DFT results

1. amorphous InGaZnO4 (cooled at 3 K/ps), O atom (bonded to 1 Ga and 3 Zn; 3.70 Å from the defect) at an O vacancy (charge 0; the missing O was bonded to 1 Ga and 2 Zn; nearest metals Zn at 1.5 Å, Ga at 1.7 Å, Zn at 1.9 Å, Zn at 3.2 Å and Zn at 3.5 Å): HSE06 on r2SCAN geometries (remark: such values missed their lab check; a learned potential made the glass) nuclear quadrupole coupling constant C_Q of ¹⁷O 2.25 MHz